RuCl₄* → RuCl₃* + Cl* on Ru(0001) precovered with 4.9 C₂H₅/nm², slab cell with a surface area of 1.02 nm² by optB88-vdW//rev-vdW-DF2 (remark: the same calculation in rev-vdW-DF2 missed its lab check on clean surfaces' barriers; the layer has a lower arrangement that the search missed; the barrier may be too high, as the path starts above the reactants' lowest state; the layer rearranges into a higher form than its reference, and a lower one may exist; the search may have missed a lower arrangement of the layer) => energy of the transition state less that on the clean surface, both relative to the gas 2.44 eV
reaction Rh(EtCp)(chd)* → Rh(cyclo[C(CHCH3)CHCHCHCH])(chd)* + H* on Rh(211) precovered with 1.1 (EtCp) per nm², 1.78 nm² cell, chd: 1,3-cyclohexadiene by r2SCAN+rVV10//rev-vdW-DF2 (remark: the same calculation in rev-vdW-DF2 missed its lab check on clean surfaces' barriers; DFT didn't follow the whole path; the slab's lower magnetic state isn't used; it binds differently on the clean surface) => energy of the transition state less that on the clean surface, both relative to the gas 0.35 eV
CH₃CH₂I* → CH₃CHI* + H* on Mo(110) precovered with 2.7 CH₂CHCH₂/nm², slab cell with a surface area of 1.12 nm² by optB88-vdW//rev-vdW-DF2 (remark: the same calculation in rev-vdW-DF2 missed its lab check on clean surfaces' barriers; the barrier may be too high, as the path starts above the reactants' lowest state; the clean surface's value is doubtful; a reactant or product has no intact minimum; further bonds break past the saddle) => energy of the transition state less that on the clean surface, both relative to the gas 0.75 eV